Computed values

Cu2CaO3 in No. 59 ((001)-plane biaxial strain: +1%) was studied in MACE-MPA-0 (machine-learned potential), where its strain energy equals 1.377 meV atom⁻¹ and its mean in-plane normal stress in the tension-positive convention equals 1.732 GPa.
Within HSE, Ga2Ni4GdLa in No. 187 (at a pressure of 8 GPa) is found to have a D(E) averaged from about 0.2 eV below to about 0.2 eV above EF of 0.438 states/eV per atom, a spin polarization near the Fermi level of -1.59 % and a largest on-site spin moment of 7.068 Bohr magnetons.
AlIn4Sb4As in No. 160 was studied in GGA-PBEsol, where its theoretical Eg equals 0.0 eV.
Pb2CaS3 in No. 139 was studied in TASK, where its theoretical Eg equals 2.0 eV.
Ga2In3SbAs4 in No. 8 was studied in r²SCAN, where its mean Sb-site bond distance (CN = 4) equals 2.742 angstrom.
Si4CSn2Ge in P1 was studied in optB88-vdW, where its D(E) averaged from about 0.4 eV below to about 0.4 eV above EF equals 0.278 states/eV per atom.
Within r²SCAN, MoSi4C5 in R3m (-1% biaxial strain in the (0001) plane) is found to have a strain along the (0001) plane normal of 0.296 %.
Within MACE-MPA-0 (machine-learned potential), Nb2IrGe2 in P4/mbm is found to have a formation energy per atom of -0.3 eV/atom.